1. tetragonal Rh₂PrB₂C (space group I4/mmm, No. 139): r2SCAN interband ε2 (3 eV) 15, interband ε2 (5 eV) 7.3
2. monoclinic ruthenium zinc germanide (Ru₂Zn₆Ge) (space group C2/m, No. 12): r2SCAN interband ε2 (3 eV) 14, interband ε2 (5 eV) 12
3. Pd4Zn (space group Fdd2): r2SCAN interband ε2 (3 eV) 12, interband ε2 (5 eV) 5.6
4. monoclinic barium gold germanide (Ba₂AuGe) (space group P2₁/m, No. 11): r2SCAN interband ε2 (0.5 eV) 8.8, interband ε2 (0.75 eV) 11, interband ε2 (1 eV) 19, interband ε2 (1.25 eV) 18, interband ε2 (1.5 eV) 18, interband ε2 (2 eV) 11
5. Rh2MnPb (space group Fm-3m): r2SCAN interband ε2 (3 eV) 14, interband ε2 (5 eV) 7.2
6. monoclinic Ba₈PdPt₂In intermetallic (space group P2/m, No. 10): r2SCAN interband ε2 (3 eV) 3.6, interband ε2 (5 eV) 2.8
7. orthorhombic Sr₂CuZn₅ intermetallic (space group Cmcm, No. 63): r2SCAN interband ε2 (0.5 eV) 105, interband ε2 (0.75 eV) 76, interband ε2 (1 eV) 51, interband ε2 (1.25 eV) 35, interband ε2 (1.5 eV) 23, interband ε2 (2 eV) 13
8. hexagonal Mg₇Sn intermetallic (space group P6̄m2, No. 187): r2SCAN interband ε2 (3 eV) 4.8, interband ε2 (5 eV) 0.87
9. tetragonal calcium magnesium nickel germanide (Ca₂MgNi₄Ge₃) (space group P4̄m2, No. 115): r2SCAN interband ε2 (3 eV) 7.1, interband ε2 (5 eV) 5.5
10. trigonal cobalt gallium germanide (Co₂GaGe₂) (space group P3̄m1, No. 164): r2SCAN interband ε2 (3 eV) 10, interband ε2 (5 eV) 27
11. hexagonal Th₅Sn₄ intermetallic (space group P6₃/mcm, No. 193): r2SCAN interband ε2 (3 eV) 14, interband ε2 (5 eV) 9.0
12. orthorhombic Mg₂Ag₃Ga₃ intermetallic (space group Pmmm, No. 47): r2SCAN interband ε2 (3 eV) 9.3, interband ε2 (5 eV) 2.5
13. monoclinic Sr₃CaRh intermetallic (space group C2/m, No. 12): r2SCAN interband ε2 (3 eV) 4.9, interband ε2 (5 eV) 1.7
14. SrPd2Sb (space group R-3m): r2SCAN interband ε2 (0.5 eV) 2.3, interband ε2 (0.75 eV) 8.9, interband ε2 (1 eV) 15, interband ε2 (1.25 eV) 17, interband ε2 (1.5 eV) 11, interband ε2 (2 eV) 11
15. orthorhombic Sc₆AuGa₅ intermetallic (space group Cmmm, No. 65): r2SCAN interband ε2 (0.5 eV) 27, interband ε2 (0.75 eV) 25, interband ε2 (1 eV) 30, interband ε2 (1.25 eV) 36, interband ε2 (1.5 eV) 30, interband ε2 (2 eV) 23
16. tetragonal zirconium tin telluride (ZrSnTe) (space group P4/nmm, No. 129): r2SCAN interband ε2 (3 eV) 19, interband ε2 (5 eV) 13